DFT results

According to HSE06, the (11-20) surface of CaBSi (P-6m2) (10.6 Å film) has a density of states within about 0.2 eV of the Fermi level of 0.303 states/eV per atom.